DFT results

| formula | symmetry | theory | D_calc [g/cm³] | mean nearest-neighbor separation [angstrom] | lattice parameter a [angstrom] | unit cell dimension c [angstrom] | mean Li-site bond distance (CN = 4) [angstrom] |
|---|---|---|---|---|---|---|---|
| LiCd₂GaTe₄ | I4̄2m, tetragonal | HSE06 hybrid DFT | 5.157 | 2.704 | 6.472 | 12.48 | 2.783 |